First-principles data

Calculations on a (110)-oriented surface of AuLa₂Ge (P4/mmm, No. 123) (5.1-Å-thick slab) with r²SCAN yield a mean distance to the nearest neighbour of 3.042 Å, a distance between the film's outermost nuclei of 2.851 Å and a shortest distance between two atoms of 3.002 Å.
Calculations on K4HClBr2 (P2/m) with HSE yield a volume of 32.7 Å³/atom.
Calculations on Cu3Au-type Cu₃Pt with r²SCAN yield a density of states within about 0.4 eV of the Fermi level of 0.465 states/eV per atom.
With GGA-PBEsol, we obtain for a neutral In antisite on the Pd site in InPd₂Er (Fm3̄m, No. 225) (32-site supercell) a largest spin moment on one atom of 2.610 μB.